First-principles data

Within PBEsol, TaPd6Zn in P4/mmm, #123 is found to have a bulk modulus B of 204 GPa.